| Crystal | Symmetry | Case | Method | Remark | Surface energy γ [J/m²] |
|---|---|---|---|---|---|
| ordered Hf0.5Zr0.5O2 | #11 | (010) surface plane, 7.1 Å film | PBEsol | - | 1.14 |
| YInN2 | P4/mmm | (110) surface, 4.8 Å film | PBE | - | 0.76 |
| tripotassium phosphide | #194 | (0001) surface plane, 14.6 Å film | PBEsol | doubtful: it includes the strain energy of another functional's geometry | 0.20 |
| MoHfN2 | #187 | (11-20) surface plane, 4.4 Å film | PET-OMat-S (machine-learned potential) | - | 1.84 |
| C11b tungsten silicide | - | (110) surface plane, 11.3 Å film | PBEsol | - | 2.55 |
| α-Ga2O3 | R-3c | (10-11) surface, 6.3 Å film | PBE | - | 0.63 |
| GaAuHf | #187 | (11-20) surface plane, 4.5 Å film | PBE | - | 1.32 |
| ordered W0.5Mo0.5N | #194 | (11-20) surface plane, 5.7 Å film | PW91 | doubtful: it includes the strain energy of another functional's geometry | 2.44 |